| Crystal | Space group | Method | Remark | Heat of formation [eV/atom] |
|---|---|---|---|---|
| orthorhombic TiTa$_2$C$_3$ | Immm | r²SCAN | - | -0.90 |
| tetragonal LaCoNiP$_2$ | I$\bar{4}$m2 | DFT-LDA | doubtful: it includes the strain energy of another functional's geometry | -1.05 |
| rhombohedral Cd$_2$Ga$_2$O$_5$ | R3m | MACE-MPA-0+D3(BJ) (machine-learned potential) | - | -1.56 |
| cubic Ti$_4$IrRh$_3$Sb$_4$ | P$\bar{4}$3m | r²SCAN | - | -0.95 |